When TlCa3Fe2O8 (Pmm2, no. 25) is calculated with r2SCAN+U, the magnitude of the Fe spin magnetic moment with spin-orbit coupling is 3.58 Bohr magnetons. We ran r²SCAN on Ba2Ru2As2N (C2/m, no. 12) and found that its bare plasma frequency ω_pl is 2.38 eV, its rms Fermi velocity ⟨v_F²⟩^(1/2) is 3.22 ×10⁵ m/s, its ρ·λ is 30.5 ×10⁻¹⁶ Ω m², its min. plasma freq. is 1.38 eV, its maximum plasma energy ħω_p is 2.80 eV and its ρ_0λ along the best axis is 23.3 ×10⁻¹⁶ Ω m². We ran r2SCAN+U+rVV10 on KCdFe2Br8 (C2/m) and found that its distance between the nearest iron and bromine atoms is 2.35 Å, its distance between the nearest cadmium and bromine atoms is 2.74 Å and its distance between the nearest potassium and bromine atoms is 3.30 Å. We ran r2SCAN+rVV10 on Ca8NiCu2 (C2/m, no. 12) and found that its free-carrier plasma energy without interband screening is 2.63 eV, its smallest eigenvalue of the unscreened plasma frequency tensor is 2.21 eV, its lowest plasmon excitation energy is 5.05 eV, its −Re(ε)/Im(ε) at a wavelength of 633 nm is 1.3, its solar absorptance of an opaque sample is 29 % and its T_lum (film thickness 10 nm) is 54 %.